Calculated properties

Zn_5 on H-terminated Si(100)-(2×1), one H per dimer atom, unreacted on the surface by PBEsol (remark: the same calculation in r2SCAN+rVV10 missed its lab check) -> energy of the heaped or upright form relative to the flat-lying form 0.29 eV
supported Al4 cluster on low-cristobalite SiO2(101) covered with OSiMe3 at 2.4 groups/nm² and OH at 2.4 groups/nm², unreacted on the surface by PBEsol (remark: the same calculation in r2SCAN+rVV10 missed its lab check; may include a change of the surface itself; an atom lies within the surface; rests on an intact structure that is metastable against reacting with the surface; the flat form isn't level) -> energy of the heaped or upright form relative to the flat-lying form -0.49 eV
Nb_4 on clean α-Al2O3(0001), unreacted on the surface by rev-vdW-DF2 (remark: the same calculation in r2SCAN+rVV10 missed its lab check; the flat form isn't level) -> energy of the heaped or upright form relative to the flat-lying form 0.82 eV
4-atom Ti cluster on the bare RuAl(110) surface, unreacted on the surface by PBEsol (remark: the same calculation in r2SCAN+rVV10 missed its lab check) -> energy of the heaped or upright form relative to the flat-lying form 3.23 eV